DFT results

Compound, System, Functional, Remark, Potential energy with respect to the substrate at rest and the projectile at infinite separation [eV]
amorphous SiO2 with 4.1 Si-CH3 per nm², "one impact of a neutral 25 eV Xe atom, incident along the normal, aimed at a point 0.1 Å from the highest Si atom, on a line that passes 1.28 Å from H 1.7 Å above the top and 1.40 Å from C 0.8 Å above the top, slab at 0 K, at the moment of the greatest force on the projectile", RPBE on r2SCAN geometries, "not checked against measurements; one trajectory, not a mean; a learned potential made the glass", 10.92